r2SCAN+rVV10 gives a short-circuited RhAl(110)/Hf0.5Zr0.5O2(001)/RhAl(110) capacitor with a ferroelectric Pca2_1 film (8 cation planes thick, ordered alloy, CsCl-type RhAl strained to fit the film, abrupt single-domain model, polarization counted from cubic fluorite, at the interface that the polarization points away from) (remark: not checked against measurements) an areal density of contacts from the film's Zr to the electrode's Rh of 5.0 per nm², a shortest length of contacts from the film's Zr to the electrode's Rh of 2.67 Å, a mean length of contacts from the film's Zr to the electrode's Rh of 3.23 Å, an areal density of contacts from the film's Hf to the electrode's Rh of 3.8 per nm², a shortest length of contacts from the film's Hf to the electrode's Rh of 2.71 Å and a mean length of contacts from the film's Hf to the electrode's Rh of 3.08 Å.